First-principles data

Compound	Space group	System	Functional	Remark	Result
N2H4* → NH2NH* + H* on Cp-precovered Rh(211) (1.7 Cp/nm²)	-	1.78 nm² cell	optB88-vdW//rev-vdW-DF2	the same calculation in rev-vdW-DF2 missed its lab check on clean surfaces' barriers; the search may have missed a lower arrangement of the layer	ETS − EIS, with the adsorbed reactant as initial state 0.68 eV; reverse Ea relative to isolated adsorbed products 1.17 eV
ordered GeSe0.25S0.75	P-1, no. 2	Be substitutional on Ge, an ordered alloy, on the 2i site with 3 S neighbours at a mean 2.44 Å	HSE06	this charge state isn't settled	distance between Be and its nearest neighbor S in the 0 charge state 2.01 Å; Be dopant offset from the lattice site at q = 0 0.96 Å; distance between Be and its nearest neighbor S in the -2 charge state 2.11 Å; Be dopant offset from the lattice site at q = -2 0.44 Å
beta-Si3N4	-	C substitutional on Si neighboring a C substitutional on Si, net spin 0 μB at charge 0 and 1 μB at charge -1, in a metastable form at charge 0	DD-r²SCAN	one charge is never the lowest (negative U); the pair isn't bound at some charges	configuration-coordinate difference ΔQ between the q = 0 and q = -1 equilibrium geometries 0.95 amu^½ Å; largest atomic displacement between the 0 and -1 charge states 0.13 Å
CH3C(CH2)NCCH3* on Co/Si-terminated CoSi2(110)	-	-	rev-vdW-DF2	this method missed its lab check; the surface itself rearranges	ΔEf (vs. CH4(g), NH3(g), H2(g)) 4.11 eV
reaction SiHCl3* → SiCl3* + H* on Si-terminated C54-TiSi2(111) precovered with 3.9 (Cp) per nm²	-	1.82 nm² cell	RPBE//rev-vdW-DF2	the layer has a lower arrangement that the search missed; DFT didn't follow the whole path; the saddle is mainly another motion than the bond's breaking	transition-state energy relative to the gas-phase reactant 2.51 eV
wurtzite GaN	P63mc	Fe on Ga's site next to Li on Ga's site, charge 0, spin 5/2, about C1 symmetry, nucleus: Fe with 4 N at 1.85 to 1.95 Å, part of the defect and with the most spin	DD-PBE0 on HSE06 geometries	the ground state is unsure; may be spin-contaminated	integrated spin magnetization in the atom's Voronoi volume 3.684 electrons
ZrO2 (polar orthorhombic Pca2₁) doped with Ca on 6.25% of the cation sublattice and charge-balanced by vacancies on 3.12% of O sites	-	clamped to the polar phase's (111) plane at 0% biaxial strain, in its own lowest orientation, one quasi-random Zr30Ca2O62 cell	r²SCAN+rVV10	not checked against measurements; the best-oriented polar phase is strongly distorted	shortest cell edge in the pseudocubic setting 5.096 Å; intermediate-length cell edge in the pseudocubic setting 5.147 Å; largest pseudocubic lattice parameter 5.216 Å
4H-SiC	P63mc	Hg on Si's site, 4H polytype, charge +1, spin 3/2, on the hexagonal site of Si, about C3v symmetry, nucleus: Si with 4 C at 1.86 to 1.89 Å, 1.86 Å from the atom with the most spin, mean of 6 alike	HSE06	the isotropic part lacks core polarization	Fermi-contact hyperfine coupling a for silicon-29 7.46 MHz; b(²⁹Si) (A∥ = a + 2b) -0.35 MHz
monoclinic HfO2	-	C substitutional on O neighboring a Sn substitutional on Hf, on the O site with 4 Hf neighbours at a mean 2.20 Å, net spin 1 μB at charge -1 and 0 μB at charge -2	HSE06 + one-dimensional multiphonon theory	one charge is never the lowest (negative U); such values missed their lab check badly, and real capture can be far faster	direct MPE electron capture cross section at 300 K (initial charge -1) 4.3e-24 cm²; direct MPE electron capture cross section at 450 K (initial charge -1) 1.2e-22 cm²; direct multiphonon electron capture coefficient at 300 K for the defect in charge state -1 4e-17 cm³/s; thermal activation energy of σn near 300 K, electron capture at q = -1 0.20 eV
a-In-Ga-O (cation ratio In:Ga = 1:1)	-	O atom (bonded to 2 In and 1 Ga at 1.83 to 2.11 Å), defect-free, quenched sample 7	HSE06 on r²SCAN geometries	such values missed their lab check; a learned potential made the glass	oxygen-17 quadrupolar coupling C_Q 3.99 MHz
hydroxylated α-Al2O3(0001) termination with 15.3 μ-OH/nm²	-	C atom (bonded to H, 2 C and Mg; one of 3 alike) of intact adsorbed MgCp2, coverage 0.73 per nm²	r²SCAN ΔSCF on r²SCAN+rVV10 geometries	its lab check passed, but had no case like this; partly dissociated, with a bond stretched by over 18%	C 1s binding energy (referenced to the vacuum level of the adsorbate-free surface, calibrated to one measured line) 286.79 eV
wurtzite AlN	P63mc	K on Al's site, charge +1, spin 3/2, about C3v symmetry, nucleus: K with 5 N at 2.33 to 2.92 Å, part of the defect, 2.33 Å from the atom with the most spin	PBEsol on HSE06 geometries	a state with opposed spins is lower; the ground state is unsure; the isotropic part lacks core polarization	³⁹K isotropic hyperfine coupling constant A_iso 3.16 MHz; b for ³⁹K (A∥ = a + 2b) -1.07 MHz
hydroxylated w-ZnO(0001) with a bridging OH coverage of 5.6 nm⁻²	-	surface Zn atom (bonded to 4 O, and to O of the adsorbate; 1.2 Å below the adsorbate-free surface's top heavy atom) beside reacted H2O2 (split into HO2 (on Zn) and H (on O)), coverage 0.92 per nm²	r²SCAN ΔSCF on r²SCAN+rVV10 geometries	the slab has an unscreened polarization field; the slab's own field lowers the top's lines by roughly 0.2 eV against the substrate's; its calibration, in a metal, may not carry over; other products may be lower	Zn 2p3/2 binding energy (referenced to the vacuum level of the adsorbate-free surface, calibrated to one measured line) 1024.14 eV
H3PO4-induced splitting of Ge(OH)3-OGe(OH)3 (GeO2 model cluster) at its Ge–O bond under aqueous conditions	-	3 further explicit waters, etchant at 1 mol/L, an alternative to the lowest path found, associative path	r²SCAN-D4/SMD//B3LYP-D4	this method missed its lab check	largest free energy barrier at 25 °C measured from the reactants or any preceding minimum 27.9 kJ mol⁻¹
monoclinic ZrO2	-	Y substitutional on Zr neighboring the O vacancy, charge +1, on the O site with 3 Zr at 2.05 to 2.16 Å, atom: Zr with 6 O at 2.04 to 2.16 Å, 2.3 Å from the defect	HSE06 ΔSCF on r²SCAN geometries	such values missed their lab check, which had only other elements	Zr 3d BE shift vs. pristine crystal 0.38 eV
antiferrodistortive SrTiO3	-	Cr substitutional on Ti, charge 0, spin 1, about C1 symmetry, nucleus: O with 1 Cr at 1.81 Å, 1 Ti at 2.12 Å and 2 Sr at 2.63 to 2.67 Å, 1.81 Å from the atom with the most spin	r²SCAN on HSE06 geometries	some of the distortion may be the host's own; in a test radical the isotropic part was over 25% off the all-electron value	a_iso(¹⁷O) 1.28 MHz; ¹⁷O dipolar hyperfine coupling T (A∥ = a_iso + 2T) -6.74 MHz